Simulation summary

Q: What does r2SCAN molecular dynamics give for one impact of a neutral 5 eV Cl atom on Si(100)-(2×1), with one Cl on each dimer atom (incident along the normal, on a line that passes 1.91 Å from Si 1.2 Å below the top and 0.14 Å from Si 2.5 Å below the top, slab at 0 K) (remark: not checked against measurements; one trajectory, not a mean)?
A: The relaxed depth of the Cl that stays, relative to the highest host atom, positive downward is -0.9 angstrom, the post-relaxation number of broken bonds between the remaining slab atoms is 1 and the number of bonds formed in the slab between the remaining atoms after relaxation is 0.00.